[optB88-vdW//r2SCAN+rVV10] a-HfO2 with a surface OH coverage of 6.7 per nm², (dimethylamino)dimethyl(octyl)silane adsorbed, in-plane cell area 2.39 nm² (remark: not checked against measurements; includes a rearrangement of the surface; one patch of a glass that a learned potential made): molecular adsorption energy, E(surface + molecule) − E(surface) − E(molecule) = -2.05 eV